First-principles data

## CsAgCdS2 (I-4m2, tetragonal)
RS-DDH results
lowest photon energy hν with α ≥ 10 μm⁻¹: 3.443 eV
power reflection coefficient at 589 nm: 16.52 %
n(589 nm): 2.369
extinction coefficient at 589 nm: 0.001
n(193 nm): 2.416
extinction coefficient at 193 nm: 1.107

## AlAuB4 (P6/mmm, hexagonal)
MACE-MPA-0 (machine-learned potential) results
remark: without LO-TO splitting
top zone-centre optical mode: 577 cm^-1

## Sc5BiTe4 (Immm, orthorhombic)
r²SCAN+D3(BJ) results
DOS near EF (about ±0.2 eV): 0.649 states/eV per atom

## Zr2SiC (P63/mmc, hexagonal), +1% isotropic strain within the (0001) plane
revTPSS results
DOS near EF (about ±0.2 eV): 0.377 states/eV per atom

## ordered Hf0.5Zr0.5B2 (P6/mmm, hexagonal), -1% isotropic strain within the (10-10) plane
PET-OMat-S (machine-learned potential) results
V/N: 9.9 Å3/atom

## Zr2CoGe (P21/m, monoclinic), -1% isotropic strain within the (010) plane
r2SCAN results
unit-cell parameter a: 5.369 Å
b-axis lattice constant: 3.793 Å
length of lattice vector c: 7.410 Å
crystal density: 7.407 g/cc
average distance from each atom to its closest neighbor: 2.558 Å
smallest first-neighbour distance of zirconium: 2.627 Å

## PtMoO4 (Pnc2, orthorhombic)
PBEsol results
configurational energy (P2/c ordering taken as zero): 39.33 meV atom⁻¹

## BeMg6Te7 (R3, rhombohedral)
HSEsol results
calculated band gap: 3.25 eV